KLu2NbO6 in No. 146
functional: HSE03+SOC
remark: doubtful
direction-averaged hole mass mh (harmonic mean): 2.801 m₀

Al6P3AsSb2 in No. 156
functional: GAM
direction-averaged hole mass mh (harmonic mean): 0.270 m₀